Computed values

crystal, space group, theory, calculated band gap [eV]
LiH2N, #70, vdW-DF-C09, 3.26